Calculated properties

Crystal	Case	Functional	Remark	Initial-state O 1s binding energy relative to the average for oxygen in the defect-free film [eV]	ΔE_B(O 1s, initial state) with respect to the same site in the defect-free cell [eV]
amorphous ternary oxide containing indium and gallium in a mole ratio of 1 to 5	O atom (of a hydroxyl; neighbours Ga at 2.07 Å (which has 5 O), In at 2.24 Å (6 O), In at 2.26 Å (6 O); H at 0.978 Å; 0.98 Å from the defect) at interstitial H (charge +1; as a hydroxyl; nearest metals In at 2.4 Å, Ga at 2.5 Å, In at 2.6 Å, Ga at 3.0 Å and Ga at 3.4 Å)	r2SCAN	not checked against measurements; a learned potential made the glass; without the cell's charged background, about 0.2 eV higher per unit of positive charge; with the core hole its sign may differ	0.75	1.18
amorphous In-Ga oxide (In:Ga = 1:1)	O atom (of a hydroxyl; neighbours In at 2.13 Å (which has 5 O), In at 2.26 Å (6 O), In at 2.56 Å (6 O); H at 0.979 Å; 0.98 Å from the defect) at interstitial H (charge -1; as a hydroxyl; nearest metals In at 2.7 Å, In at 2.7 Å, Ga at 2.9 Å, In at 3.0 Å and In at 3.0 Å)	r2SCAN	not checked against measurements; a learned potential made the glass; metals trap two of the electrons, and in HSE06 such forms are almost never as stable as charge +1; without the cell's charged background, about 0.2 eV higher per unit of positive charge; with the core hole its sign may differ	0.61	1.29
amorphous In-Ga-Zn oxide (In:Ga:Zn = 2:1:2)	O atom (neighbours Zn at 1.88 Å (which has 3 O), Zn at 1.94 Å (4 O), In at 2.03 Å (6 O); 3.02 Å from the defect) at an O vacancy (charge 0; the missing O was bonded to 1 In and 3 Zn; nearest metals Zn at 1.5 Å, Zn at 1.6 Å, In at 2.0 Å, Zn at 3.1 Å and Ga at 3.6 Å)	r2SCAN	not checked against measurements; a learned potential made the glass; with the core hole its sign may differ	-0.51	-0.54
amorphous oxide with a metal composition of In:Ga:Zn = 1:2:1	O atom (bonded to 1 In, 1 Ga and 1 Zn; 3.20 Å from the defect) at an O vacancy (charge 0; the missing O was bonded to 3 In; nearest metals In at 1.8 Å, In at 2.0 Å, In at 2.6 Å, Ga at 3.4 Å and Ga at 4.0 Å)	r2SCAN	not checked against measurements; a learned potential made the glass; includes a lasting rearrangement of the glass; with the core hole its sign may differ	-0.65	-0.05
low-density amorphous InGaZnO4 (4.75 g/cm³)	O atom (bonded to 1 Ga and 2 Zn; 3.73 Å from the defect) at interstitial H (charge -1; as a hydroxyl; nearest metals Ga at 2.4 Å, Ga at 2.5 Å, Zn at 2.5 Å, Zn at 3.2 Å and In at 3.4 Å)	r2SCAN	not checked against measurements; a learned potential made the glass; metals trap two of the electrons, and in HSE06 such forms are almost never as stable as charge +1; includes a lasting rearrangement of the glass; without the cell's charged background, about 0.2 eV higher per unit of positive charge; with the core hole its sign may differ	0.14	0.12
amorphous In-Ga-Zn oxide (In:Ga:Zn = 1:3:6)	O atom (bonded to 1 In and 3 Zn; 2.80 Å from the defect) at interstitial H (charge -1; as a hydroxyl; nearest metals Zn at 2.5 Å, Zn at 2.5 Å, Zn at 2.6 Å, Zn at 2.8 Å and Zn at 3.0 Å)	r2SCAN	not checked against measurements; a learned potential made the glass; it may ionize in a larger cell; metals trap two of the electrons, and in HSE06 such forms are almost never as stable as charge +1; without the cell's charged background, about 0.2 eV higher per unit of positive charge; with the core hole its sign may differ	-0.28	-0.31
amorphous In-Ga-Zn oxide (In:Ga:Zn = 3:1:1)	O atom (bonded to 1 In, 1 Ga and 2 Zn; 2.92 Å from the defect) at an O vacancy holding one H (charge +1; as H on metal; the missing O was bonded to 2 In and 1 Zn; nearest metals In at 1.8 Å, Zn at 1.9 Å, In at 2.1 Å, In at 3.3 Å and Zn at 3.4 Å)	r2SCAN	not checked against measurements; a learned potential made the glass; includes a lasting rearrangement of the glass; without the cell's charged background, about 0.2 eV higher per unit of positive charge; with the core hole its sign may differ	0.11	0.10
amorphous In-Zn oxide (In:Zn = 2:1)	O atom (bonded to 3 In and 1 Zn; 3.90 Å from the defect) at an O vacancy holding two H (charge 0; as two H on metals; the missing O was bonded to 4 In; nearest metals In at 2.1 Å, In at 2.2 Å, In at 2.7 Å, In at 3.0 Å and In at 3.5 Å)	r2SCAN	not checked against measurements; a learned potential made the glass; the structure isn't a minimum in HSE06; with the core hole its sign may differ	-0.29	-0.32